DFT results

We ran PBEsol on Y3In3ZrTe8 (R-3m, no. 166) and found that its C33 is 49.86 GPa, its C44 is 28.40 GPa and its ν_VRH is 0.189.

When SrAg2GaSi (I4mm, no. 107) is calculated with PBEsol, the C33 is 119.7 GPa, the C44 is 37.36 GPa, the ν_VRH is 0.302, the aggregate compressional wave velocity VP is 4.270 km s⁻¹, the aggregate shear-wave velocity VS is 2.276 km s⁻¹ and the Debye temperature (elastic) is 277.3 K.

We ran PBEsol on BaSrW2O8 (I-4m2) and found that its C33 is 140.2 GPa, its C44 is 17.21 GPa, its ν_VRH is 0.363, its aggregate compressional wave velocity VP is 3.901 km s⁻¹, its aggregate shear-wave velocity VS is 1.809 km s⁻¹ and its Debye temperature (elastic) is 232.2 K.

When TiTa2Ru5Al2 (P4/mmm, no. 123) is calculated with HSE06, the C33 is 474.0 GPa, the C44 is 118.8 GPa and the ν_VRH is 0.258.

When MgSc4Ag (P4/mmm, no. 123) is calculated with PBEsol, the C33 is 71.06 GPa, the C44 is 48.11 GPa, the ν_VRH is 0.317, the aggregate compressional wave velocity VP is 4.850 km s⁻¹, the aggregate shear-wave velocity VS is 2.510 km s⁻¹ and the Debye temperature (elastic) is 297.8 K.

When Cs3RbK2Sb2 (P3m1, no. 156) is calculated with PBEsol, the C33 is 22.02 GPa, the C44 is 4.97 GPa, the ν_VRH is 0.267, the aggregate compressional wave velocity VP is 2.358 km s⁻¹, the aggregate shear-wave velocity VS is 1.329 km s⁻¹ and the Debye temperature (elastic) is 121.3 K.

When Zr8C5N3 (R-3m, no. 166) is calculated with HSE06, the C33 is 497.5 GPa, the C44 is 192.8 GPa and the ν_VRH is 0.198.

We ran PBEsol on ZrTa2Si2 (P4/mbm, no. 127) and found that its C33 is 309.3 GPa, its C44 is 134.2 GPa, its ν_VRH is 0.238, its aggregate compressional wave velocity VP is 5.869 km s⁻¹, its aggregate shear-wave velocity VS is 3.443 km s⁻¹ and its Debye temperature (elastic) is 448.8 K.

When Mg2SeTe (P4/mmm, no. 123) is calculated with PBEsol, the C33 is 112.1 GPa, the C44 is 34.37 GPa, the ν_VRH is 0.229, the aggregate compressional wave velocity VP is 4.798 km s⁻¹, the aggregate shear-wave velocity VS is 2.846 km s⁻¹ and the Debye temperature (elastic) is 329.4 K.

When MgScAu2 (P63/mmc, no. 194) is calculated with PBEsol, the C33 is 203.8 GPa, the C44 is 22.94 GPa, the ν_VRH is 0.348, the aggregate compressional wave velocity VP is 3.896 km s⁻¹, the aggregate shear-wave velocity VS is 1.883 km s⁻¹ and the Debye temperature (elastic) is 236.5 K.

When Y3PdAg2 (P4/mmm, no. 123) is calculated with PBEsol, the C33 is 116.0 GPa, the C44 is 34.94 GPa, the ν_VRH is 0.335, the aggregate compressional wave velocity VP is 4.110 km s⁻¹, the aggregate shear-wave velocity VS is 2.047 km s⁻¹ and the Debye temperature (elastic) is 243.2 K.

We ran PBEsol on Au4Cu3 (I4/mmm, no. 139) and found that its C33 is 169.7 GPa, its C44 is 70.26 GPa, its ν_VRH is 0.427, its aggregate compressional wave velocity VP is 3.589 km s⁻¹, its aggregate shear-wave velocity VS is 1.283 km s⁻¹ and its Debye temperature (elastic) is 177.6 K.

Experimentally, NbC (Fm-3m) has a Poisson's ratio of 0.22 (298 K). We ran r2SCAN on niobium carbide (P-6m2, no. 187) and found that its C33 is 715.6 GPa, its C44 is 33.35 GPa and its ν_VRH is 0.347.

When AgCu3 (R-3m, no. 166) is calculated with PBEsol, the C33 is 237.9 GPa, the C44 is 39.87 GPa, the ν_VRH is 0.361, the aggregate compressional wave velocity VP is 4.665 km s⁻¹, the aggregate shear-wave velocity VS is 2.174 km s⁻¹ and the Debye temperature (elastic) is 311.2 K.

We ran PBEsol on CaPt2Ga2 (P4/nmm) and found that its C33 is 181.4 GPa, its C44 is 40.78 GPa, its ν_VRH is 0.376, its aggregate compressional wave velocity VP is 3.965 km s⁻¹, its aggregate shear-wave velocity VS is 1.768 km s⁻¹ and its Debye temperature (elastic) is 225.5 K.

We ran PBEsol on HfNbAu (P4/nmm) and found that its C33 is 256.6 GPa, its C44 is 59.16 GPa, its ν_VRH is 0.337, its aggregate compressional wave velocity VP is 4.186 km s⁻¹, its aggregate shear-wave velocity VS is 2.074 km s⁻¹ and its Debye temperature (elastic) is 263.0 K.